PBEsol predicts that InPd4RhSe [P4/mmm, tetragonal] (wavelength: 633, thickness: 10) has a minimum ħω_p over polarizations of 2.21 eV, a power reflection coefficient at 633 nm of 65 %, a plasmonic quality factor −ε1/ε2 at 633 nm of 0.53, a lightness index L* of 81, an a* value of 3 and a b* of 2. PBEsol gives In2MgCa [Fm-3m, cubic] (wavelength: 555, thickness: 10) a minimum ħω_p over polarizations of 5.06 eV, a principal plasma energy ratio ħω_p,mid/ħω_p,max of 1, a power reflection coefficient at 555 nm of 61 %, a plasmonic quality factor −ε1/ε2 at 555 nm of 0.80, a lightness index L* of 83 and an a* value of 17. r²SCAN+rVV10 predicts that Ir4PtBe7 [P4/mmm] (wavelength: 633, thickness: 10) has a minimum ħω_p over polarizations of 3.08 eV, a power reflection coefficient at 633 nm of 49 %, a plasmonic quality factor −ε1/ε2 at 633 nm of 0.08, a lightness index L* of 72, an a* value of 6 and a b* of 4. r²SCAN+rVV10 predicts that LiHfS2 [P-3m1] has a minimum ħω_p over polarizations of 1.81 eV, a solar absorption efficiency of a flat surface of 54 %, a plasmonic quality factor −ε1/ε2 at 633 nm of 0.00 and a power reflection coefficient at 633 nm of 36 %. r²SCAN+rVV10 predicts that GaZnLi2 [F-43m, cubic] has a minimum ħω_p over polarizations of 7.43 eV, a solar absorption efficiency of a flat surface of 26 %, a plasmonic quality factor −ε1/ε2 at 555 nm of 1.26, a power reflection coefficient at 555 nm of 53 %, a daylight transmittance at a film thickness of 10 nm of 83 % and a ΔR between polarizations at 555 nm of 0 points. r2SCAN predicts that KMo3S3 [P63/m] has a minimum ħω_p over polarizations of 0.03 eV, a solar absorption efficiency of a flat surface of 65 %, a plasmonic quality factor −ε1/ε2 at 633 nm of 0.00, a power reflection coefficient at 633 nm of 34 %, a daylight transmittance at a film thickness of 10 nm of 47 % and a ΔR between polarizations at 633 nm of 8 points. PBEsol gives GaZnCa [P-6m2, hexagonal] (wavelength: 574, thickness: 10) a minimum ħω_p over polarizations of 4.19 eV, a power reflection coefficient at 574 nm of 62 %, a plasmonic quality factor −ε1/ε2 at 574 nm of 0.82, a lightness index L* of 82, an a* value of 2 and a b* of 15. r²SCAN+rVV10 predicts that Au4Rb3 [R-3m, rhombohedral] has a minimum ħω_p over polarizations of 1.73 eV, a solar absorption efficiency of a flat surface of 65 %, a plasmonic quality factor −ε1/ε2 at 1064 nm of 1.14, a power reflection coefficient at 1064 nm of 52 %, a daylight transmittance at a film thickness of 10 nm of 49 % and a ΔR between polarizations at 1064 nm of 62 points.